| crystal | symmetry | theory | valence spin splitting [meV] | valence spin splitting coefficient α [eV Å] | conduction spin splitting [meV] | conduction spin splitting coefficient α [eV Å] |
|---|---|---|---|---|---|---|
| Sr₃ZnNiO₆ | No. 167 | r2SCAN+SOC | 0.00 | 0.00 | 0.00 | 0.00 |